First-principles data

Within r²SCAN ΔSCF on r²SCAN+rVV10 geometries, a surface P atom (bonded to 3 In, and to Al of the adsorbate; 0.1 Å below the adsorbate-free surface's top heavy atom; one of 2 alike) beside the adsorbed product of the step AlMe3 → AlMe2* + Me* on bare InP(110) (coverage 0.68 per nm²) (remark: its lab check passed, but had no case like this; the product may have lower forms) is found to have a P 2p3/2 BE (vs. E_vac of the adsorbate-free surface, one-point calibration to experiment) of 133.29 eV, a P 2p3/2 BE shift from the substrate signal of -0.03 eV, a P 2p3/2 CLS in the initial-state approximation, relative to the substrate peak of -0.22 eV and a final-state term of ΔEB(P 2p3/2) relative to the substrate peak of 0.19 eV.